Crystal & Symmetry & Theory & Volume, as a learned potential alone relaxes it [Å³ per atom] & Formation energy, as a learned potential alone relaxes it [eV per atom] & Energy above rivals, as a learned potential alone relaxes it [meV per atom] \\
\hline
CoSrSe2O6 & P2_1/c, No. 14 & a learned potential, which relaxed it where DFT didn't & 13.54 & -1.611 & 52 \\